DFT results

r²SCAN predicts that a substitutional bismuth impurity at the lanthanum site in hexagonal La2O3 (in the q = -2 charge state) (remark: such values missed their lab check, which had only other elements; metastable, as the same atoms form a lower defect) has an initial-state La 3d BE shift vs. the perfect crystal (avg. of 2 atoms, 3.3 Å from defect center) of -0.27 eV, an initial-state La 3d BE shift vs. the perfect crystal (avg. of 2 atoms, 3.4 Å from defect center) of -0.04 eV, an initial-state La 3d BE shift vs. the perfect crystal (avg. of 2 atoms, 3.8 Å from defect center) of 0.04 eV, an initial-state La 3d BE shift vs. the perfect crystal (avg. of 2 atoms, 4.1 Å from defect center) of -0.41 eV, a La 3d initial-state CLS (binding-energy scale, perfect-crystal reference) of one atom at a distance of 4.2 Å from the defect centre of -0.35 eV and an initial-state La 3d BE shift vs. the perfect crystal (avg. of 2 atoms, 4.6 Å from defect center) of -0.32 eV.